Simulation summary

Task: estimate the GGA-PBEsol result for As2Te2Se (space group P21/m).
Answer: ΔE_f 0.02 eV/atom